First-principles data

Task: estimate the ωB97M-V//ωB97X-D3(BJ) result for the gas-phase dissociation In(NH2)2 → In(NH2) + NH2 (remark: not checked against measurements).
Answer: bond dissociation energy at 0 K 1.21 eV

Q: What does PBE0-D3(BJ)//ωB97X-D3(BJ) give for the gas-phase dissociation MoCp(allyl)(CO) → Mo(allyl)(CO) + Cp (remark: not checked against measurements; a ground state's spin is unsure)?
A: The bond dissociation energy at 0 K is 4.42 eV.

Task: estimate the r2SCAN-D4//ωB97X-D3(BJ) result for the CHI2 + F channel of gas-phase CHFI2 dissociation (remark: not checked against measurements).
Answer: bond dissociation energy at 0 K 4.32 eV

Q: What does ωB97M-V//ωB97X-D3(BJ) give for the gas-phase dissociation PhOMe → C7H7O (SMILES [CH2]Oc1ccccc1) + H (parent molecule: anisole) (remark: not checked against measurements)?
A: The bond dissociation energy at 0 K is 4.12 eV.

Task: estimate the r2SCAN-D4//ωB97X-D3(BJ) result for the reaction NbCl5(OH2)(g) → NbCl5(g) + H2O(g) (remark: not checked against measurements).
Answer: bond dissociation energy at 0 K 0.63 eV

Q: What does B2GP-PLYP-D3(BJ)//ωB97X-D3(BJ) give for the gas-phase dissociation AlCl3(NHMe2) → AlCl3 + HNMe2 (remark: not checked against measurements)?
A: The bond dissociation energy at 0 K is 1.90 eV.

Q: What does CCSD(T)//ωB97X-D3(BJ) give for TiI → Ti + I (gas phase) (remark: not checked against measurements; includes a large, rough spin-orbit shift; a ground state's spin is unsure)?
A: The bond dissociation energy at 0 K is 2.76 eV.

Task: estimate the r2SCAN-D4//ωB97X-D3(BJ) result for the reaction Co(CO)3(NO)(g) → Co(CO)2(NO)(g) + CO(g) (remark: not checked against measurements).
Answer: bond dissociation energy at 0 K 1.93 eV

Q: What does CCSD(T)//ωB97X-D3(BJ) give for the NH2CH2CH2NH + H channel of gas-phase H2NCH2CH2NH2 dissociation (parent molecule: ethylenediamine) (remark: not checked against measurements)?
A: The bond dissociation energy at 0 K is 4.21 eV.

Task: estimate the r2SCAN-D4//ωB97X-D3(BJ) result for the dissociation of gaseous Rh(NH3) into Rh and NH3 (remark: not checked against measurements; a ground state's spin is unsure; an atom's spin-orbit lowering may be too small).
Answer: bond dissociation energy at 0 K 0.78 eV

Task: estimate the PBE0-D3(BJ)//ωB97X-D3(BJ) result for the SnF3(C2H4) + F channel of gas-phase SnF4(C2H4) dissociation (remark: not checked against measurements).
Answer: bond dissociation energy at 0 K 4.27 eV

Task: estimate the ωB97M-V//ωB97X-D3(BJ) result for the gas-phase dissociation Rh(MeCp)(C2H4)2 → Rh(MeCp)(C2H4) + C2H4 (remark: not checked against measurements).
Answer: bond dissociation energy at 0 K 1.56 eV

Q: What does PBE0-D3(BJ)//ωB97X-D3(BJ) give for the gas-phase dissociation RhCp(CO)(NCMe) → RhCp(CO) + MeCN (NCMe: acetonitrile) (remark: not checked against measurements; a ground state's spin is unsure)?
A: The bond dissociation energy at 0 K is 1.41 eV.

Task: estimate the ωB97M-V//ωB97X-D3(BJ) result for the gas-phase dissociation SiH2(NHtBu)2 → SiH2(NHtBu) + NHtBu (remark: not checked against measurements).
Answer: bond dissociation energy at 0 K 4.36 eV

Task: estimate the ωB97M-V//ωB97X-D3(BJ) result for the TiBr3 + Cl channel of gas-phase TiClBr3 dissociation (remark: not checked against measurements; unsure, as CCSD(T) disagrees).
Answer: bond dissociation energy at 0 K 3.60 eV

Task: estimate the ωB97M-V//ωB97X-D3(BJ) result for the gas-phase dissociation TaCl4(OMe) → TaCl4 + OCH3 (remark: not checked against measurements).
Answer: bond dissociation energy at 0 K 3.94 eV

Q: What does ωB97M-V//ωB97X-D3(BJ) give for the gas-phase dissociation MgCp(NHMe) → MgCp + NHMe (remark: not checked against measurements)?
A: The bond dissociation energy at 0 K is 3.22 eV.

Q: What does r2SCAN-D4//ωB97X-D3(BJ) give for the gas-phase dissociation GeMe3(OPh) → GeMe3 + OPh (remark: not checked against measurements)?
A: The bond dissociation energy at 0 K is 3.14 eV.

Q: What does B2GP-PLYP-D3(BJ)//ωB97X-D3(BJ) give for the gas-phase dissociation ZnMe → Zn + CH3 (remark: not checked against measurements)?
A: The bond dissociation energy at 0 K is 0.61 eV.

Task: estimate the B2GP-PLYP-D3(BJ)//ωB97X-D3(BJ) result for the gas-phase dissociation Ge(SiH3) → Ge + SiH3 (remark: not checked against measurements; an atom's spin-orbit lowering may be too small).
Answer: bond dissociation energy at 0 K 2.35 eV

Q: What does ωB97M-V//ωB97X-D3(BJ) give for the gas-phase dissociation RhF(OH) → Rh(OH) + F (remark: not checked against measurements)?
A: The bond dissociation energy at 0 K is 4.31 eV.

Task: estimate the ωB97M-V//ωB97X-D3(BJ) result for the gas-phase dissociation SbOBr → SbO + Br (remark: not checked against measurements).
Answer: bond dissociation energy at 0 K 2.76 eV

Task: estimate the ωB97M-V//ωB97X-D3(BJ) result for the gas-phase dissociation As(CF3) → As + CF3 (remark: not checked against measurements).
Answer: bond dissociation energy at 0 K 2.41 eV

Task: estimate the ωB97M-V//ωB97X-D3(BJ) result for the gas-phase dissociation AlMe(CF3) → Al(CF3) + CH3 (remark: not checked against measurements).
Answer: bond dissociation energy at 0 K 1.71 eV

Q: What does r2SCAN-D4//ωB97X-D3(BJ) give for the gas-phase dissociation TiMeCl2 → TiMeCl + Cl (remark: not checked against measurements)?
A: The bond dissociation energy at 0 K is 4.93 eV.

Q: What does B2GP-PLYP-D3(BJ)//ωB97X-D3(BJ) give for the gas-phase dissociation SiMeI2 → SiMeI + I (remark: not checked against measurements)?
A: The bond dissociation energy at 0 K is 2.01 eV.

Q: What does r2SCAN-D4//ωB97X-D3(BJ) give for the gas-phase dissociation WO2H(OiPr) → WO2H + OiPr (remark: not checked against measurements)?
A: The bond dissociation energy at 0 K is 5.05 eV.

Task: estimate the B2GP-PLYP-D3(BJ)//ωB97X-D3(BJ) result for the gas-phase dissociation WCp(CO) → W(CO) + Cp (remark: not checked against measurements; a ground state's spin is unsure).
Answer: bond dissociation energy at 0 K 4.80 eV

Q: What does B2GP-PLYP-D3(BJ)//ωB97X-D3(BJ) give for the gas-phase dissociation FeCp → Fe + Cp (remark: not checked against measurements; a ground state's spin is unsure)?
A: The bond dissociation energy at 0 K is 2.45 eV.

Q: What does ωB97M-V//ωB97X-D3(BJ) give for the reaction Mo(CO)5(PF3)(g) → Mo(CO)4(PF3)(g) + CO(g) (remark: not checked against measurements)?
A: The bond dissociation energy at 0 K is 1.61 eV.

Q: What does CCSD(T)//ωB97X-D3(BJ) give for the gas-phase dissociation GeMeCl2 → GeCl2 + CH3 (remark: not checked against measurements)?
A: The bond dissociation energy at 0 K is 1.25 eV.

Task: estimate the ωB97M-V//ωB97X-D3(BJ) result for the reaction WF(NH2)(g) → WF(g) + NH2(g) (remark: not checked against measurements; a ground state's spin is unsure).
Answer: bond dissociation energy at 0 K 4.64 eV